| Crystal | Symmetry | Case | Theory | Remark | Top optical phonon [cm⁻¹] |
|---|---|---|---|---|---|
| Ta2W2Al | I4/mmm | on the lattice of Ta2W2Cu | DFT (r2SCAN) | without LO-TO splitting | 339 |